Computed values

Compound & Space group & System & Method & Remark & Result \\
\hline
YCu$_3$Ga$_2$ & P6$_3$/mmc & Ge incorporated on the Ga sublattice ($\mathrm{Ge_{Ga}}$), 1-in-12 replacement & HSE06 & - & DOS near E$_F$ (about ±0.4 eV) 0.353 states/eV per atom \\
CsNa$_2$Bi & P$\bar{3}$m1 & - & HSE06 & - & ΔH$_f$ -0.44 eV per atom \\
HfTi$_2$Mo$_9$ & Immm & - & r2SCAN & - & DOS near E$_F$ (about ±0.4 eV) 0.660 states/eV per atom; VRH shear modulus G 85.08 GPa; E$_{Hill}$ 226.3 GPa; TiMo$_3$–HfMo$_3$ mixing energy (Immm endmembers as reference) 4.988 meV per atom; Poisson's ratio (Voigt–Reuss–Hill average) 0.330; longitudinal sound speed in the polycrystalline material 5.835 km/s \\
In$_3$Ga$_3$PSb$_5$ & Pmm2 & neutral P-on-Sb antisite defect ($\mathrm{P_{Sb}}$) (site 1 of 3), calculated in a cell of 24 atoms & r2SCAN+SOC & - & DOS near E$_F$ (about ±0.4 eV) 0.046 states/eV per atom \\
CsMgBi & P4/nmm & - & BLYP+D3(BJ) & - & harmonic mean of the directional hole effective masses 0.429 m0 \\
Pd8Cu2In & C2/m & (100) surface, 13.2 Å film & PBEsol & - & calculated VBM–CBM gap 0.00 eV \\
Sr2CuF6 & Cmce & neutral Cu vacancy, 36-atom cell & r2SCAN & doubtful: the moment doesn't fit the electron count, so bands are partly filled on this k-mesh & calculated widest DOS gap near the Fermi level E$_F$ 4.723 eV; calculated energy separation between the highest filled and lowest empty states 0.000 eV \\
WMo3S6Te2 & Pm & neutral Te vacancy (next to 3 Mo), 24-atom cell & vdW-DF3-opt2 & - & calculated energy separation between the highest filled and lowest empty states 0.069 eV \\
B$_5$N$_4$P & I$\bar{4}$ & (100) facet, 12.1 Å thick film & PBEsol & - & E$_{surf}$ 3.79 J/m2 \\
Ba$_2$AuCu & Amm2 & neutral Ba vacancy defect ($\mathrm{v_{Ba}}$) (6-fold site), calculated in a cell of 24 atoms & HSE06 & - & DOS near E$_F$ (about ±0.4 eV) 0.585 states/eV per atom \\
CaPd$_2$Sb & Pnma & - & PET-OMat-S (machine-learned potential) & - & volume per atom 21.5 A^3/atom \\
InGaSe3 & C2/m & neutral Se vacancy (2-fold site), 30-atom cell, from the pure elements & r2SCAN+D3(BJ) & - & E$_{form}$ 2.45 eV \\